Relaxed structures from a DFT study of In on Ga's site at the P core of the perfect 60° dislocation in GaP (F-43m)

They can include metastable forms and reference structures, such as a clean host or a free molecule. Learned potentials proposed many of the starting structures, and made any amorphous part.

The defect in the dipole's cell (Ga287InP288, charge -2), relaxed in r2SCAN:
576
Lattice="18.2202 -18.9769 -0.8794 21.7806 18.9769 0.4988 0 0 15.4207" pbc="T T T"
P 23.841 -0.394 -0.202
P 22.119 -3.554 0.006
Ga 17.617 -2.766 -0.01
Ga 24.337 -2.734 0.004
P 20.064 -6.718 0.146
Ga 22.281 -5.92 0.126
P 15.469 -3.608 0.07
P 19.855 -16.205 0.186
Ga 15.483 -15.428 0.231
Ga 22.144 -15.407 0.186
P 22.299 -13.032 0.217
Ga 17.856 -12.252 0.24
Ga 24.566 -12.25 0.245
P 17.902 -9.889 0.244
P 24.619 -9.858 0.218
Ga 20.117 -9.085 0.203
P 26.879 -6.631 0.188
Ga 15.632 -5.957 0.203
Ga 29.133 -5.722 0.246
P 29.163 -3.27 0.155
P 15.643 -13.066 0.296
Ga 26.876 -9.049 0.254
P 10.708 -0.68 0.326
Ga 13.52 -9.13 0.356
P 13.469 -6.8 0.36
Ga 11.204 -2.952 0.4
Ga 31.62 -2.597 0.434
P 11.326 -9.909 0.479
Ga 9.112 -6.148 0.593
P 38.893 -0.42 0.624
P 32.182 -0.269 0.55
Ga 34.506 0.416 0.6
P 6.886 -6.787 0.697
P 9.11 -3.862 0.714
Ga 4.986 -2.749 0.84
P 35.043 2.749 0.784
Ga 30.898 3.788 0.943
Ga 33.109 6.752 0.915
P 5.521 -0.425 1.029
Ga 1.159 0.427 1.011
P 30.887 6.092 1.022
Ga 7.865 0.301 1.079
P 8.489 2.639 1.113
Ga 28.667 9.874 1.131
P 28.726 3.044 1.19
Ga 10.913 3.328 1.236
P 10.881 5.786 1.215
Ga 26.487 6.833 1.246
P 13.132 9.095 1.232
P 26.452 9.154 1.246
P 24.331 5.955 1.335
Ga 13.127 6.67 1.286
P 19.876 9.079 1.336
Ga 15.39 9.884 1.302
Ga 22.094 9.883 1.317
P 22.149 12.246 1.336
P 15.453 12.273 1.298
Ga 17.723 13.038 1.344
Ga 24.363 13.069 1.304
P 15.625 2.73 1.422
Ga 24.464 3.6 1.398
P 17.696 5.916 1.369
Ga 19.916 6.712 1.371
P 17.919 15.404 1.395
P 24.538 15.426 1.373
Ga 20.201 16.214 1.411
P 13.872 -0.512 1.504
P 22.31 2.757 1.481
Ga 17.842 3.544 1.454
Ga 16.018 0.371 1.607
P 20.522 -0.416 1.695
P 27.149 -0.331 1.71
Ga 22.694 0.408 1.683
P 18.758 -3.57 1.939
Ga 20.945 -2.762 1.905
Ga 29.064 0.877 1.9
P 25.574 -3.498 1.977
Ga 14.352 -2.813 1.983
Ga 27.834 -2.633 2.019
P 16.531 -16.231 2.148
Ga 18.777 -15.404 2.118
Ga 21.187 -12.241 2.144
P 21.24 -9.868 2.133
Ga 23.478 -9.072 2.134
P 16.744 -6.744 2.131
P 23.445 -6.694 2.071
Ga 18.933 -5.93 2.066
Ga 25.684 -5.877 2.093
P 18.947 -13.039 2.162
Ga 14.586 -12.252 2.239
P 27.997 -9.903 2.199
Ga 16.803 -9.097 2.177
P 30.265 -6.601 2.203
P 14.61 -9.909 2.27
Ga 12.376 -6.049 2.309
Ga 32.557 -5.87 2.334
P 12.27 -3.73 2.304
Ga 10.226 -9.177 2.433
P 32.715 -3.485 2.367
Ga 35.059 -2.745 2.442
P 10.207 -6.871 2.493
P 35.554 -0.408 2.525
Ga 37.841 0.402 2.545
Ga 5.847 -5.97 2.647
Ga 31.355 0.669 2.582
P 5.938 -3.629 2.742
Ga 8.153 -2.975 2.673
Ga 34.081 3.625 2.737
P 34.167 5.958 2.825
P 2.217 -0.394 2.919
P 31.883 2.947 2.854
P 8.777 -0.708 3.014
Ga 4.503 0.418 2.955
P 5.014 2.758 2.992
Ga 7.364 3.487 3.032
Ga 29.801 6.818 2.981
P 29.772 9.132 3.035
Ga 27.658 3.767 3.15
P 7.465 5.886 3.051
Ga 9.751 6.641 3.122
Ga 12.009 9.943 3.139
P 12.171 2.612 3.2
P 14.302 5.891 3.237
P 27.599 6.081 3.15
P 16.52 9.079 3.237
P 23.185 9.093 3.241
Ga 25.378 9.917 3.189
P 25.413 12.259 3.219
Ga 12.621 0.237 3.316
P 25.573 2.808 3.335
Ga 14.408 3.498 3.306
P 21.038 5.923 3.307
Ga 16.543 6.698 3.28
Ga 23.233 6.735 3.265
Ga 18.761 9.868 3.261
P 18.827 12.237 3.268
Ga 21.067 13.042 3.27
P 21.267 15.405 3.325
Ga 23.511 16.245 3.312
P 19.003 2.752 3.409
Ga 21.195 3.56 3.395
P 17.198 -0.424 3.58
P 23.857 -0.404 3.65
Ga 19.372 0.397 3.585
Ga 25.999 0.483 3.606
Ga 17.622 -2.766 3.847
P 15.474 -3.609 3.928
P 22.122 -3.553 3.862
Ga 24.344 -2.745 3.867
P 19.854 -16.204 4.036
Ga 22.14 -15.406 4.041
P 20.065 -6.717 4.001
P 26.88 -6.636 4.045
Ga 22.282 -5.919 3.982
P 29.17 -3.283 4.022
Ga 15.491 -15.423 4.091
P 22.298 -13.032 4.071
Ga 24.57 -12.265 4.091
Ga 17.857 -12.25 4.097
P 17.902 -9.887 4.1
P 24.62 -9.868 4.069
Ga 20.117 -9.084 4.058
Ga 26.876 -9.057 4.108
Ga 15.635 -5.958 4.059
Ga 29.137 -5.738 4.104
P 10.674 -0.665 4.138
P 15.645 -13.062 4.154
Ga 13.522 -9.135 4.215
P 13.473 -6.806 4.219
Ga 11.19 -2.937 4.244
P 11.328 -9.916 4.337
Ga 31.636 -2.626 4.294
Ga 9.108 -6.144 4.442
P 38.91 -0.419 4.451
P 32.261 -0.309 4.481
Ga 34.564 0.418 4.478
P 6.884 -6.793 4.55
P 9.1 -3.854 4.559
Ga 4.986 -2.747 4.693
P 35.052 2.756 4.651
Ga 1.18 0.426 4.845
Ga 30.897 3.782 4.832
Ga 33.111 6.746 4.779
P 5.523 -0.426 4.884
Ga 7.868 0.301 4.899
P 30.889 6.086 4.887
P 8.489 2.637 4.964
Ga 28.668 9.866 4.987
P 28.736 3.008 5.067
Ga 10.912 3.324 5.089
P 10.879 5.782 5.069
Ga 13.125 6.667 5.141
Ga 26.507 6.789 5.106
P 13.131 9.092 5.087
P 26.461 9.122 5.097
P 15.454 12.268 5.145
P 17.693 5.915 5.223
P 24.339 5.943 5.189
Ga 19.912 6.712 5.226
P 19.873 9.079 5.191
Ga 15.39 9.88 5.153
Ga 22.09 9.885 5.172
P 22.147 12.248 5.19
Ga 17.725 13.037 5.194
Ga 24.36 13.076 5.155
P 17.926 15.404 5.239
P 24.536 15.431 5.225
P 15.621 2.73 5.274
P 22.325 2.754 5.336
Ga 17.838 3.544 5.308
Ga 24.486 3.589 5.269
Ga 20.209 16.215 5.258
P 13.866 -0.514 5.354
P 20.536 -0.415 5.548
Ga 16.012 0.37 5.456
Ga 22.714 0.405 5.547
P 27.17 -0.334 5.585
P 18.76 -3.569 5.795
P 25.578 -3.501 5.838
Ga 14.348 -2.814 5.835
Ga 20.949 -2.762 5.763
Ga 29.1 0.848 5.838
P 23.446 -6.694 5.924
Ga 18.934 -5.929 5.922
Ga 27.842 -2.64 5.889
P 16.545 -16.229 6.002
Ga 18.785 -15.402 5.973
P 18.951 -13.038 6.016
Ga 21.19 -12.239 5.999
P 21.241 -9.867 5.988
Ga 16.804 -9.097 6.034
Ga 23.48 -9.072 5.984
P 16.745 -6.743 5.988
Ga 25.686 -5.879 5.951
Ga 14.588 -12.252 6.1
P 14.612 -9.91 6.129
P 27.996 -9.905 6.054
P 30.266 -6.607 6.063
P 12.261 -3.724 6.147
Ga 12.372 -6.045 6.16
Ga 32.562 -5.888 6.185
P 32.733 -3.512 6.217
Ga 10.224 -9.181 6.287
P 10.205 -6.875 6.338
Ga 35.076 -2.754 6.293
P 35.63 -0.425 6.368
Ga 37.889 0.402 6.384
Ga 5.845 -5.97 6.499
Ga 8.146 -2.976 6.523
Ga 31.399 0.666 6.478
P 5.933 -3.63 6.596
Ga 34.082 3.626 6.608
P 31.885 2.948 6.737
P 34.168 5.958 6.689
P 8.774 -0.709 6.834
P 2.21 -0.392 6.771
Ga 4.499 0.415 6.807
P 5.012 2.757 6.846
Ga 29.798 6.81 6.848
Ga 7.363 3.485 6.884
P 7.464 5.884 6.905
P 29.771 9.125 6.891
P 27.61 6.037 7.019
Ga 9.75 6.639 6.976
Ga 12.009 9.939 6.995
Ga 25.374 9.921 7.025
P 12.171 2.614 7.056
Ga 27.697 3.706 7.088
P 14.301 5.892 7.092
Ga 16.543 6.699 7.135
Ga 23.232 6.731 7.117
P 16.518 9.081 7.093
P 23.184 9.091 7.091
Ga 18.759 9.87 7.115
P 18.825 12.24 7.122
P 25.41 12.262 7.065
Ga 21.065 13.045 7.124
Ga 12.624 0.24 7.17
P 25.586 2.789 7.203
Ga 14.408 3.5 7.161
Ga 21.196 3.559 7.245
P 21.037 5.922 7.157
P 21.265 15.408 7.178
Ga 23.509 16.246 7.166
P 19.003 2.752 7.258
P 17.192 -0.425 7.427
Ga 19.366 0.396 7.431
P 23.87 -0.404 7.513
Ga 26.03 0.462 7.508
P 22.123 -3.556 7.717
Ga 17.617 -2.766 7.7
Ga 24.344 -2.746 7.73
Ga 22.283 -5.922 7.838
P 15.469 -3.608 7.781
P 19.858 -16.204 7.893
Ga 15.5 -15.425 7.948
Ga 22.146 -15.406 7.898
P 22.299 -13.031 7.925
Ga 24.567 -12.25 7.937
P 24.619 -9.859 7.92
Ga 20.119 -9.084 7.914
P 20.066 -6.718 7.857
P 26.881 -6.633 7.902
Ga 15.631 -5.957 7.914
P 29.18 -3.28 7.883
P 15.651 -13.064 8.011
Ga 17.862 -12.251 7.953
P 17.905 -9.888 7.956
Ga 26.877 -9.051 7.962
Ga 29.139 -5.73 7.961
P 10.669 -0.669 7.962
Ga 13.517 -9.134 8.071
P 13.468 -6.803 8.072
Ga 11.186 -2.939 8.092
Ga 31.661 -2.645 8.139
P 11.322 -9.914 8.195
Ga 9.109 -6.154 8.288
P 32.392 -0.368 8.278
P 38.906 -0.418 8.313
Ga 34.646 0.403 8.313
P 6.882 -6.79 8.401
P 9.101 -3.869 8.398
Ga 4.981 -2.75 8.548
P 35.068 2.751 8.508
Ga 33.1 6.744 8.641
P 5.517 -0.427 8.738
Ga 7.863 0.301 8.721
Ga 1.167 0.427 8.697
Ga 30.859 3.759 8.72
P 8.489 2.638 8.818
P 30.881 6.071 8.751
Ga 28.664 9.871 8.838
Ga 10.914 3.327 8.946
P 10.881 5.785 8.925
Ga 26.488 6.822 8.933
P 13.132 9.094 8.945
P 26.451 9.145 8.935
P 28.739 2.909 9.017
P 24.335 5.94 9.038
Ga 13.127 6.67 8.997
P 19.874 9.08 9.044
Ga 15.391 9.881 9.011
Ga 22.091 9.885 9.024
P 22.145 12.249 9.044
P 15.453 12.268 9.006
Ga 24.36 13.071 9.008
P 15.624 2.732 9.128
Ga 24.483 3.58 9.127
P 17.695 5.917 9.077
Ga 19.915 6.712 9.079
Ga 17.723 13.036 9.051
P 17.926 15.402 9.099
P 24.532 15.428 9.079
Ga 20.206 16.216 9.114
P 13.868 -0.508 9.208
P 22.317 2.754 9.186
Ga 17.841 3.545 9.161
Ga 16.016 0.373 9.309
P 20.515 -0.419 9.393
Ga 22.687 0.403 9.388
P 27.2 -0.33 9.466
P 18.755 -3.571 9.648
Ga 20.943 -2.765 9.615
P 25.572 -3.506 9.696
Ga 14.346 -2.809 9.689
Ga 27.83 -2.618 9.736
Ga 18.786 -15.406 9.83
P 21.241 -9.87 9.844
Ga 23.479 -9.077 9.842
P 16.743 -6.743 9.842
P 23.443 -6.7 9.781
Ga 18.931 -5.93 9.776
Ga 25.679 -5.879 9.808
P 16.547 -16.232 9.862
P 18.953 -13.041 9.873
Ga 21.191 -12.241 9.855
P 27.999 -9.895 9.909
Ga 16.803 -9.097 9.888
P 30.266 -6.596 9.922
Ga 14.589 -12.251 9.952
P 14.612 -9.908 9.982
Ga 12.371 -6.037 10.014
Ga 32.562 -5.879 10.048
P 12.257 -3.716 10.001
Ga 10.223 -9.165 10.144
P 32.732 -3.504 10.086
Ga 29.107 0.785 10.134
P 10.201 -6.857 10.199
Ga 35.074 -2.75 10.152
P 35.628 -0.425 10.249
Ga 31.458 0.592 10.198
Ga 37.887 0.398 10.257
Ga 5.842 -5.973 10.353
P 5.93 -3.635 10.45
Ga 8.15 -3.005 10.363
Ga 34.076 3.622 10.462
P 34.173 5.956 10.541
P 8.806 -0.759 10.596
P 2.185 -0.393 10.621
Ga 4.463 0.416 10.647
P 31.898 2.907 10.583
P 5.02 2.756 10.705
Ga 7.368 3.526 10.724
P 7.462 5.915 10.749
Ga 29.785 6.831 10.693
P 29.771 9.145 10.744
Ga 9.755 6.653 10.829
P 12.178 2.62 10.912
Ga 27.652 3.827 10.864
P 14.305 5.896 10.948
P 27.573 6.131 10.856
P 16.52 9.083 10.95
P 23.182 9.091 10.945
Ga 25.374 9.916 10.882
Ga 12.011 9.95 10.851
P 25.408 12.257 10.921
Ga 12.627 0.241 11.027
P 25.588 2.784 11.047
Ga 14.413 3.503 11.014
P 21.037 5.922 11.012
Ga 16.546 6.701 10.99
Ga 23.234 6.733 10.966
Ga 18.761 9.87 10.971
P 18.824 12.24 10.98
Ga 21.063 13.043 10.98
P 21.258 15.407 11.036
Ga 23.502 16.242 11.019
P 19 2.752 11.114
Ga 21.193 3.558 11.098
P 17.191 -0.423 11.284
Ga 19.367 0.396 11.288
Ga 25.958 0.416 11.315
P 23.799 -0.411 11.355
P 15.468 -3.606 11.635
P 22.112 -3.563 11.571
Ga 17.617 -2.765 11.554
Ga 24.328 -2.743 11.576
P 20.061 -6.722 11.712
Ga 22.278 -5.926 11.693
P 29.177 -3.259 11.732
P 19.858 -16.207 11.751
Ga 15.494 -15.427 11.803
Ga 22.145 -15.407 11.752
P 22.301 -13.032 11.782
Ga 17.859 -12.253 11.808
Ga 24.57 -12.257 11.802
P 17.902 -9.89 11.81
P 24.621 -9.862 11.78
Ga 20.116 -9.087 11.769
Ga 26.878 -9.047 11.82
P 26.882 -6.629 11.757
Ga 15.632 -5.955 11.769
Ga 29.136 -5.71 11.818
P 10.662 -0.664 11.802
P 15.649 -13.066 11.865
Ga 13.521 -9.127 11.924
P 13.469 -6.797 11.925
P 11.327 -9.903 12.046
Ga 11.188 -2.931 11.95
Ga 31.662 -2.595 11.999
Ga 9.106 -6.132 12.155
P 38.904 -0.419 12.187
P 32.335 -0.311 12.17
Ga 34.593 0.399 12.183
P 6.883 -6.783 12.259
P 9.097 -3.841 12.272
Ga 4.951 -2.783 12.404
P 35.066 2.743 12.36
Ga 30.873 3.798 12.532
Ga 33.108 6.759 12.485
P 5.384 -0.468 12.591
Ga 1.173 0.424 12.568
In 7.836 0.356 12.603
P 30.887 6.102 12.589
Ga 29.063 0.838 12.721
P 8.533 2.801 12.677
Ga 28.665 9.878 12.695
P 28.685 3.127 12.796
Ga 10.948 3.377 12.801
P 10.897 5.818 12.781
Ga 26.483 6.834 12.806
P 13.138 9.107 12.8
P 26.45 9.156 12.805
Ga 24.476 3.587 12.949
P 17.694 5.916 12.933
P 24.332 5.947 12.894
Ga 13.139 6.689 12.852
Ga 19.914 6.71 12.934
P 19.873 9.077 12.901
Ga 15.396 9.889 12.869
Ga 22.09 9.88 12.88
P 22.139 12.241 12.9
P 15.455 12.276 12.866
Ga 17.725 13.041 12.91
Ga 24.352 13.058 12.865
P 24.511 15.41 12.937
P 15.622 2.732 12.985
P 22.313 2.757 13.042
Ga 17.84 3.544 13.018
P 17.922 15.406 12.962
Ga 20.204 16.216 12.975
P 13.864 -0.51 13.065
Ga 16.013 0.373 13.166
P 20.513 -0.418 13.26
P 27.132 -0.295 13.293
Ga 22.683 0.406 13.252
P 18.754 -3.571 13.504
P 25.571 -3.493 13.542
Ga 14.348 -2.811 13.545
Ga 20.941 -2.764 13.47
P 23.445 -6.696 13.636
Ga 18.93 -5.931 13.631
Ga 27.817 -2.575 13.571
P 16.542 -16.233 13.718
Ga 18.783 -15.406 13.687
P 18.951 -13.041 13.728
Ga 21.19 -12.24 13.71
P 21.241 -9.869 13.699
Ga 16.801 -9.099 13.742
Ga 23.479 -9.074 13.698
P 16.741 -6.745 13.696
Ga 25.681 -5.869 13.659
Ga 14.58 -12.257 13.804
P 14.608 -9.912 13.835
P 27.999 -9.895 13.766
P 30.266 -6.596 13.773
Ga 12.371 -6.037 13.869
Ga 32.558 -5.868 13.906
P 12.259 -3.717 13.857
P 32.718 -3.491 13.946
Ga 10.224 -9.167 13.996
Ga 35.061 -2.747 14.013
Ga 31.142 0.651 14.028
P 10.203 -6.86 14.054
P 35.594 -0.419 14.118
Ga 37.864 0.399 14.123
Ga 5.848 -5.967 14.214
P 5.939 -3.627 14.308
Ga 8.157 -2.979 14.255
Ga 34.05 3.609 14.296
P 31.859 2.902 14.407
P 34.161 5.948 14.388
P 2.184 -0.395 14.502
Ga 4.463 0.417 14.538
Ga 29.789 6.827 14.543
P 5.02 2.755 14.555
Ga 7.368 3.525 14.614
P 7.462 5.913 14.628
P 29.771 9.141 14.6
P 8.811 -0.734 14.661
Ga 27.63 3.808 14.722
P 27.579 6.119 14.729
Ga 9.754 6.653 14.691
Ga 25.375 9.925 14.747
Ga 12.01 9.951 14.706
P 12.175 2.619 14.768
P 14.305 5.895 14.803
Ga 16.546 6.7 14.847
Ga 23.232 6.734 14.823
P 16.521 9.082 14.806
P 23.184 9.093 14.803
Ga 18.762 9.869 14.828
P 18.825 12.239 14.837
P 25.412 12.265 14.781
Ga 21.065 13.041 14.838
Ga 12.626 0.241 14.885
P 25.559 2.818 14.904
Ga 14.412 3.501 14.875
P 21.036 5.924 14.87
P 21.259 15.405 14.896
Ga 23.502 16.24 14.884
P 19.001 2.752 14.971
Ga 21.192 3.561 14.953
P 17.189 -0.424 15.143
Ga 19.363 0.396 15.148
Ga 25.989 0.489 15.148
